Computed values

When BaAgAuS2 (space group Cmme, no. 67) is calculated with DFT-r2SCAN, the formation energy from the elements is -1.07 eV/atom.
We ran N12 on Ni3PtAl4 (space group Pmmm, no. 47) and found that its volume per atom is 12.3 Å^3/atom.
We ran DFT-PBEsol on LiNaGeF6 (space group P312, no. 149) and found that its isotropic shear modulus μ (Hill approximation) is 18.77 GPa, its E_VRH is 47.53 GPa, its single-crystal elastic constant C11 is 72.86 GPa, its single-crystal elastic constant C12 is 27.62 GPa and its single-crystal elastic constant C13 is 18.36 GPa.
When ZnGa3Si4 (space group Imm2) is calculated with DFT (LDA), the mean density of states in a window of roughly ±0.2 eV centred on EF is 0.389 states/eV per atom.
We ran PET-OMat-S (machine-learned potential) on ordered HgSe0.8Te0.2 (space group R3m, no. 160) and found that its formation energy from the elements is -0.18 eV/atom.
We ran DFT-r2SCAN on Rb3HCl2 (space group P-3m1) and found that its formation energy from the elements is -1.56 eV/atom.
When Y4N2O3 (space group C2/m, no. 12) is calculated with DFT-r2SCAN, the electron effective mass is 0.87 m_0.
We ran RS-DDH on ordered Ba0.5Sr0.5O2 (space group Cmmm, no. 65) ((100) biaxial strain, ε = +0.5%) and found that its computed VBM–CBM gap is 5.49 eV.
When TiNiSi4 (space group R-3m) is calculated with PET-OMat-S (machine-learned potential), the lowest zone-centre optic mode frequency (negative when imaginary) is 158.9 cm^-1.
We ran DFT-HSE06 on TlInSeBr6 (space group I-4, no. 82) and found that its computed min. direct gap is 2.416 eV.
We ran AM05 on ReAlSn (space group P4/nmm, no. 129) (remark: doubtful: the gap is so narrow that the bands may be crossed or inverted) and found that its computed VBM–CBM gap is 0.03 eV.
When NaAuS3 (space group C2/c) is calculated with DFT-r2SCAN (remark: without LO-TO splitting), the highest optical phonon frequency at Γ is 434 cm^-1.
When tetragonal scheelite bismuth vanadate ([001] axis strained uniaxially by +2%) is calculated with evGW0@r2SCAN, the computed VBM–CBM gap is 3.85 eV.
When Sn2PbZnSeTe3 (space group Amm2) is calculated with DFT-r2SCAN, the formation energy from the elements is -0.37 eV/atom.
When HfNiCuSi2 (space group I-4m2) is calculated with HISS, the mean density of states in a window of roughly ±0.2 eV centred on EF is 0.167 states/eV per atom.
When MgInGa4S8 (space group F-43m, no. 216) is calculated with PBEsol+D3(BJ), the computed VBM–CBM gap is 0.00 eV.
We ran DFT-PBEsol on ordered Mg0.25Hg0.75S (space group I-42m, no. 121) and found that its single-crystal elastic constant C13 is 53.38 GPa, its single-crystal elastic constant C33 is 70.82 GPa, its single-crystal elastic constant C44 is 24.26 GPa, its Poisson's ratio from the Hill-averaged bulk and shear moduli is 0.376, its polycrystalline longitudinal sound velocity is 3.560 km s⁻¹ and its polycrystalline transverse sound velocity is 1.590 km s⁻¹.
When gamma′-TiCo3 ((110) biaxial strain, ε = +1.2%) is calculated with WC, the magnetic moment per atom is 0.67 Bohr magnetons per atom.
We ran DFT-PBEsol on Hf3SnO8 (space group P-43m, no. 215) and found that its lowest zone-centre optic mode frequency (negative when imaginary) is 113.1 cm^-1.
When PbO2 (lead dioxide) (space group I41/amd, no. 141) ((100) biaxial strain, ε = +1.5%) is calculated with MVS, the computed VBM–CBM gap is 0.51 eV. In the lab, unstrained PbO2 (β, P42/mnm) shows an optical gap of 1.7 eV.
We ran MEAM (force field) on CoPd5 (space group P-62m) (+2.25% biaxial strain in the (10-10) plane) and found that its volume per atom is 14.3 Å^3/atom.
When SiGe3S6Se2 (space group P1, no. 1) is calculated with DSH, the computed VBM–CBM gap is 3.66 eV.
When Rb2HgGeSe4 (space group I-42m, no. 121) ((100) biaxial strain, ε = -1%) is calculated with DFT-r2SCAN, the computed min. direct gap is 2.077 eV.
When RbAuSeSO8 (space group P1) is calculated with DFT-HSE06, the computed VBM–CBM gap is 3.60 eV.
When WOBr3 (space group C2/m) (-2% uniaxial strain along [100]) is calculated with vdW-DF-cx, the volume per atom is 24.1 Å^3/atom.
When Zr2P (space group P4/nmm, no. 129) is calculated with MACE-MPA-0 (machine-learned potential), the maximum zone-centre vibrational frequency of the computational cell is 320.2 cm^-1.
When GeSi2C3 (space group Cm, no. 8) ((001) biaxial strain, ε = +2%) is calculated with DFT-PBEsol, the unit-cell parameter a is 10.64 Å, the cell length b is 3.192 Å, the lattice parameter c is 4.547 Å, the ρ_calc is 3.934 g cm⁻³, the mean nearest-neighbour distance is 1.782 Å and the d_min(Si–first shell) is 1.932 Å.
When CaLuSeS (space group R3m) is calculated with BLYP, the volume per atom is 23.6 Å^3/atom.
We ran DFT-HSE06 on LiSiNO (space group R3m, no. 160) and found that its computed min. direct gap is 6.306 eV.
When Li2InAsS4 (space group I-42m) is calculated with DD-r2SCANH, the computed min. direct gap is 1.827 eV.
When NbSO (space group Pm) is calculated with r2SCAN+D3(BJ) (remark: doubtful: the cell and its end members may not have kept one structure), the excess enthalpy over a mechanical mixture of R3m NbO2 and R3m NbS2 is 10.09 meV per atom.
When SbNO (space group Cc, no. 9) ((001) biaxial strain, ε = +1%) is calculated with PET-OMat-S (machine-learned potential), the volume per atom is 21.1 Å^3/atom.